DFT results

Q: What does B3LYP-D4/C-PCM with no outer waters give for [Ru(C2H7NO)(OH)(H2O)4]+ in water (octahedral, singlet, ligand bound by 1 amine N, protonated at alcohol O; ligand, in any protonation state: ethanolamine)?
A: The Ru–N_amine bond distance is 2.110 Å, the ruthenium–hydroxide bond length is 2.095 Å, the r_min(Ru–O_water) is 2.154 Å and the longest Ru–water bond distance is 2.202 Å.